{"compound": "rhombohedral Bi2Se2S", "space_group": "R3m, rhombohedral", "method": "GW (G0W0 from r2SCAN)", "computed least direct gap [eV]": 1.12, "quasiparticle weight at valence top": 0.75, "quasiparticle weight at conduction bottom": 0.79, "computed band gap with spin-orbit coupling [eV]": 0.47, "computed least direct gap with spin-orbit coupling [eV]": 0.47}